Computed values

the reaction cyclo[C(CHC)CHCHCHCH]* + O* → cyclo[C(CHC)CCHCHCH]* + OH* on Ru(0001) by harmonic transition-state theory on RPBE//rev-vdW-DF2 -> log10 of the forward rate constant in s⁻¹ (200 °C, per site at unit coverages) -6.3, log10 of the forward rate constant in s⁻¹ (300 °C, per site at unit coverages) -3.0, log10 of the forward rate constant in s⁻¹ (400 °C, per site at unit coverages) -0.6, log10 of the backward rate constant in s⁻¹ (300 °C, per site at unit coverages) 7.8
dissociation of SiCl3OC(CH3)(CHC(CH3)(O))* into acac* and SiCl3* on Si-terminated IrSi(011) (b < a < c setting), acac: acetylacetonate by harmonic transition-state theory on rev-vdW-DF2 (remark: this method missed its lab check on barriers; a lower, chelated state may have been missed) -> log10 of the forward rate constant in s⁻¹ (200 °C) -4.3, log10 of the forward rate constant in s⁻¹ (300 °C) -1.1, log10 of the forward rate constant in s⁻¹ (400 °C) 1.1
Mo(C6H6)2* → Mo(C6H6)* + C6H6* on Mo(110) precovered with 11.4 H atoms/nm², 1.75 nm² of surface per periodic cell by harmonic transition-state theory on RPBE//rev-vdW-DF2 (remark: DFT didn't follow the whole path; may be too fast, as any rise to the separated fragments isn't counted; the reactant is unbound in this method, so this means little) -> log10 of the forward rate constant in s⁻¹ (200 °C) -0.7, log10 of the forward rate constant in s⁻¹ (300 °C) 1.5, log10 of the forward rate constant in s⁻¹ (400 °C) 3.1
the reaction CoCp(CO)* → Co(CO)* + (Cp)* on Si-terminated CoSi2(111) by harmonic transition-state theory on RPBE//rev-vdW-DF2 -> log10 of the forward rate constant in s⁻¹ (200 °C) 12.1, log10 of the forward rate constant in s⁻¹ (300 °C) 12.3, log10 of the forward rate constant in s⁻¹ (400 °C) 12.5, log10 of the backward rate constant in s⁻¹ (300 °C, per site at unit coverages) 8.0
reaction hfac* → CF2C(O)CHC(CF3)O* + F* on Al-terminated θ-CuAl2(001), hfac: hexafluoroacetylacetonate by harmonic transition-state theory on RPBE//rev-vdW-DF2 (remark: the surface itself rearranges) -> log10 of the forward rate constant in s⁻¹ (200 °C) 9.3, log10 of the forward rate constant in s⁻¹ (300 °C) 10.0, log10 of the forward rate constant in s⁻¹ (400 °C) 10.6
Al(N(CH3)2)2* dissociation to Al(N(CH3)2)* + N(CH3)2* on the mixed Al/Co termination of CoAl(110) by harmonic transition-state theory on optB88-vdW//rev-vdW-DF2 (remark: the same calculation in rev-vdW-DF2 missed its lab check on barriers) -> log10 of the forward rate constant in s⁻¹ (200 °C) 7.0, log10 of the forward rate constant in s⁻¹ (300 °C) 8.2, log10 of the forward rate constant in s⁻¹ (400 °C) 9.0, log10 of the backward rate constant in s⁻¹ (300 °C, per site at unit coverages) 8.8
TaCl3* → TaCl2* + Cl* on the N-terminated ε-TaN(10-11) surface by harmonic transition-state theory on RPBE//rev-vdW-DF2 (remark: may be bound too weakly, as this method favours another spin) -> log10 of the forward rate constant in s⁻¹ (200 °C) 9.3, log10 of the forward rate constant in s⁻¹ (300 °C) 9.9, log10 of the forward rate constant in s⁻¹ (400 °C) 10.3, log10 of the backward rate constant in s⁻¹ (300 °C, per site at unit coverages) 5.0, log10 of the reaction probability per collision from the gas (300 °C) 0.0
O atom transfer from adsorbed MoOCl4 to the Si-terminated Mo5Si3(110) surface, leaving MoCl4* by harmonic transition-state theory on optB88-vdW//rev-vdW-DF2 (remark: the same calculation in rev-vdW-DF2 missed its lab check on barriers; it probably has a faster way to split; further bonds break past the saddle) -> log10 of the forward rate constant in s⁻¹ (200 °C) 9.7, log10 of the forward rate constant in s⁻¹ (300 °C) 10.2, log10 of the forward rate constant in s⁻¹ (400 °C) 10.6, log10 of the reaction probability per collision from the gas (300 °C) 0.0